Calculated properties

Compound  Case  Method  Remark  Defect-induced shift of the same atom's O K-edge onset [eV]  O K-edge XAS centroid shift vs. the same atom in the defect-free structure [eV]
amorphous-phase InGaZnO4  O atom (neighbours Ga at 1.86 Å (which has 4 O), Zn at 1.99 Å (4 O), In at 2.14 Å (6 O); 2.71 Å from the defect) at an O vacancy (charge 0; the missing O was bonded to 3 In and 1 Zn; nearest metals In at 1.5 Å, In at 2.0 Å, In at 2.4 Å, Zn at 2.5 Å and Zn at 3.1 Å)  LAK with a full core hole on r2SCAN geometries  such values missed their lab check; a learned potential made the glass  -0.08  -0.15